Calculated properties

Crystal, Symmetry, Case, Theory, Remark, Result
As4Ca4CdZn, "Cm, no. 8", -, SevenNet-0 (machine-learned potential), -, V/N 25.2 Å3/atom
BaBiHMg, "P3m1, no. 156", -, PBEsol, -, lowest optical phonon frequency at Γ (imaginary shown as negative) 76.61 1/cm; mean high-frequency relative permittivity 10.66; directionally averaged long-wavelength refractive index 3.265
CaLuRh2, "P4/mmm, no. 123", -, PBEsol, -, ρλ along the c-axis 14.21 10⁻¹⁶ Ω m²; Poisson's ratio (Hill) 0.303; polycrystalline P-wave velocity 4.091 km s⁻¹; transverse wave speed cT in a polycrystalline solid 2.175 km s⁻¹; Debye temperature (elastic) 272.9 K
HfIr2TiY, "F222, no. 22", -, r2SCAN, -, theoretical density 11.36 g/cm^3; ⟨dNN⟩ 2.724 Å; mean bond length at the Ti site for 4-fold coordination 2.609 Å; mean bond length at the Hf site for 4-fold coordination 2.609 Å
BScSe3, "R-3c, no. 167", -, PET-MAD-S 1.6 (machine-learned potential), -, "lowest optical phonon frequency at Γ (imaginary shown as negative) 61.09 1/cm; direction-averaged lattice contribution to the thermal conductivity at 300 K 4.732 W m⁻¹ K⁻¹; lattice thermal conductivity κ⊥ (normal to c) at 300 K 4.505 W m⁻¹ K⁻¹; c-axis lattice thermal conductivity at 300 K 5.186 W m⁻¹ K⁻¹; isotopically pure lattice thermal conductivity κ_pure at 300 K, averaged over x, y and z 4.917 W m⁻¹ K⁻¹"
cesium hexafluoroiodate(V), "R-3m, no. 166", -, DD-RSH-CAM, -, computed VBM–CBM gap 7.93 eV
Br6CsIn2Y, "R3, no. 146", -, r2SCAN, -, mh* (harmonic average over directions) 1.014 m_e
tribarium silicate, "P-43m, no. 215", -, r2SCAN, doubtful, mh* (harmonic average over directions) 1.036 m_e
GaIrMgTi, "F-43m, no. 216", -, LC-ωPBE, -, computed VBM–CBM gap 5.87 eV
CdGeNa2S2Se2, "C2, no. 5", -, PBEsol, -, computed VBM–CBM gap 1.67 eV
Sc2InAl2N5, R-3m, at 8 GPa, PET-OMAD-S (machine-learned potential), -, "direction-averaged lattice contribution to the thermal conductivity at 300 K 16.16 W m⁻¹ K⁻¹; lattice thermal conductivity κ⊥ (normal to c) at 300 K 18.51 W m⁻¹ K⁻¹; c-axis lattice thermal conductivity at 300 K 11.47 W m⁻¹ K⁻¹; isotopically pure lattice thermal conductivity κ_pure at 300 K, averaged over x, y and z 16.18 W m⁻¹ K⁻¹"
Ba2SSe3Sr2, "Pmmm, no. 47", -, PET-MAD-S 1.6 (machine-learned potential), -, transverse wave speed cT in a polycrystalline solid 2.471 km s⁻¹; Debye temperature (elastic) 254.3 K
NaGaIn2Br6, R-3, -, HSE06, -, lowest optical phonon frequency at Γ (imaginary shown as negative) 36.09 1/cm
Al4N3P, P-43m, +2.25% biaxial strain in the (001) plane, PBEsol, -, computed VBM–CBM gap 0.00 eV
Sc2ZnZr, "P4/mmm, no. 123", -, PET-MAD-S 1.6 (machine-learned potential), -, K0 65 GPa
LaO2, "C2/m, no. 12", -, rSCAN, -, computed VBM–CBM gap 3.85 eV
In4N3Te, "Pm-3m, no. 221", -, HSE06, -, computed VBM–CBM gap 0.00 eV
SiN, Pnnm, -, r2SCAN+D3(BJ), -, computed VBM–CBM gap 2.06 eV
Pd2Cl5F3, Cm, -3.6% biaxial strain in the (001) plane, r2SCAN, -, V/N 18.7 Å3/atom
LaZn2Sb, P4/mmm, -, HSE06, without LO-TO splitting, highest optical phonon frequency at Γ 166 1/cm
Sc2Ni2Ge, Immm, -, r2SCAN, without LO-TO splitting, highest optical phonon frequency at Γ 270 1/cm
CaCl8Sr3, "I4/mmm, no. 139", -, PBEsol, doubtful, me* 0.68 m_e
CHfNb, "R3m, no. 160", -, r2SCAN, -, ab-plane ρ × λ 12.48 10⁻¹⁶ Ω m²; ρλ along the c-axis 8.375 10⁻¹⁶ Ω m²
Cu2LiNaS2, "Imm2, no. 44", -, PBEsol, -, polycrystalline P-wave velocity 4.676 km s⁻¹; transverse wave speed cT in a polycrystalline solid 2.393 km s⁻¹; Debye temperature (elastic) 315.8 K
Ba4Mg2CuAuSn4, Imm2, -, PET-OMat-S (machine-learned potential), -, heat of formation -0.51 eV/atom
Cd2S2Se3TeZn4, "C2, no. 5", -, r2SCAN+D3(BJ), -, mean high-frequency relative permittivity 6.416; directionally averaged long-wavelength refractive index 2.533
C4CuGaP4, "P-43m, no. 215", -, PET-OMAD-S (machine-learned potential), -, heat of formation 1.26 eV/atom
GeO8Pb2Si, "C2/m, no. 12", -, r2SCAN+rVV10, -, me* 0.16 m_e
GeLa4Ru4Si3, "I4mm, no. 107", -, OFR2, -, V/N 21.2 Å3/atom
BaGe2Pd, "R-3m, no. 166", -, PBEsol, -, V/N 23.1 Å3/atom
As2Mg2PSbSi2, "C2, no. 5", -3% biaxial strain in the (001) plane, LDA, -, computed VBM–CBM gap 0.77 eV
HfZrMoIr, F-43m, -, PBEsol, -, bulk resistivity at room temperature 18.8 μΩ·cm